{"compound": "monoclinic Ga2O3", "system": "+3% biaxial strain in the (100) plane, other dimensions held", "method": "GFN1-xTB (tight binding)", "E(ε) − E(0) [meV atom⁻¹]": 14.16, "mean biaxial stress (tension positive) [GPa]": 5.997}
{"compound": "wurtzite ZnS", "space_group": "P63mc", "system": "-0.75% biaxial strain in the (10-10) plane", "method": "PBEsol", "lowest zone-center optical phonon frequency (negative if imaginary) [cm^-1]": 67.62, "⟨ε∞⟩": 5.989, "zero-frequency electronic refractive index (directional average)": 2.447, "experiment": "unstrained ZnS (phase not stated): electronic permittivity = 5.105; unstrained ZnS (zincblende, F-43m): refractive index = 2.36 (single crystal, n0)"}
{"compound": "ordered Ga0.75Al0.25Te0.125Se0.875", "space_group": "P3m1", "system": "at 8 GPa", "method": "r2SCAN+D3(BJ)", "calculated lowest direct bandgap [eV]": 1.393}
{"compound": "ordered Ga1.5Al0.5O3", "space_group": "R3", "system": "+1.6% biaxial strain in the (0001) plane", "method": "r2SCAN", "hole conductivity effective mass (directional harmonic mean) [m_0]": 1.708, "mean biaxial stress (tension positive) [GPa]": 8.201}
{"compound": "In3GaPSb3", "space_group": "Pmm2", "system": "+2.25% biaxial strain in the (001) plane", "method": "MACE-MPA-0 (machine-learned potential)", "E(ε) − E(0) [meV atom⁻¹]": 5.366, "mean biaxial stress (tension positive) [GPa]": 1.179}
{"compound": "Tl2PdSi2", "space_group": "P-3m1", "method": "PBE", "density of states within about 0.2 eV of the Fermi energy [states/eV per atom]": 0.341}
{"compound": "MgSiN2", "space_group": "R-3m", "method": "PBE", "V/N [Å3/atom]": 8.6}
{"compound": "Nb3Zr2C2N3", "space_group": "R3m", "method": "PBEsol", "density of states within about 0.2 eV of the Fermi energy [states/eV per atom]": 0.333}
{"compound": "PdInRbO3", "space_group": "Imm2", "method": "MACE-MPA-0 (machine-learned potential)", "remark": "without LO-TO splitting", "highest-frequency Γ mode without LO–TO splitting [cm^-1]": 568}
{"compound": "LuLaO3", "space_group": "P3m1", "method": "PBE", "lowest zone-center optical phonon frequency (negative if imaginary) [cm^-1]": 93.94, "⟨ε∞⟩": 4.499}
{"compound": "ordered GaSb0.75As0.25", "space_group": "P3m1", "method": "PBE", "unit-cell parameter a [angstrom]": 4.303, "unit-cell edge length c [angstrom]": 14.18, "ρ_calc [g/cm3]": 5.252, "average nearest-neighbor distance [angstrom]": 2.612}
{"compound": "ZnHg4CdSe6", "space_group": "Cm", "system": "on the lattice of CdHg4ZnS6", "method": "PBEsol", "calculated lowest direct bandgap [eV]": 0.405}